Simulation summary

At the transition-state theory on RPBE with PBEsol's prefactor level, a single Cu adatom at an Ti-substituted A-type step of Cu(111), with every second edge atom replaced by Ti (remark: the same calculation in r2SCAN+rVV10 missed its lab check on barriers; the added element's arrangement is assumed; only a scale, as the barrier is under 3 kT) shows a terrace diffusion hop rate per path at 25 °C of 3.3e+11 s⁻¹, a terrace diffusion hop rate per path at 100 °C of 4.7e+11 s⁻¹, a terrace diffusion hop rate per path at 250 °C of 7.1e+11 s⁻¹ and a terrace diffusion hop rate per path at 400 °C of 9e+11 s⁻¹.